{"formula": "six-coordinate site of α-AlF3(01-12)", "case": "reaction Al(CF3COO)3* → Al vacancy + Al(CF3COO)3(g) at a top Al atom (originally bonded to 6 F), A = 1.92 nm² per surface cell", "xc": "rev-vdW-DF2//r2SCAN+rVV10", "remark": "not checked against measurements; a state may be metastable", "desorption energy of the etch product [eV]": 4.77}
{"formula": "fluorinated m-ZrO2(-111), F areal density 18.0 × 10¹⁴ cm⁻²", "case": "reaction Zr(HCOO)2* + 2 F* → Zr vacancy + ZrF2(HCOO)2(g) at a top Zr atom (originally bonded to 6 F; already out on the surface, 6.4 Å from its lattice site), on a reconstructed surface, cell area 1.33 nm²", "xc": "rev-vdW-DF2//r2SCAN+rVV10", "remark": "not checked against measurements; includes a rearrangement of the surface; the surface has many rebuilt forms, and lower ones may exist; the surface is metastable, as it has a lower form", "desorption energy of the etch product [eV]": 2.88}